Computed values

Compound	Symmetry	System	Method	Calculated band gap [eV]	measured
rock-salt sodium chloride	Fm-3m, no. 225	(110)-oriented surface, 4.0 Å film	revPBE	4.6	bulk NaCl (NaCl structure, Fm-3m): band gap = 8.5 eV (approximate value)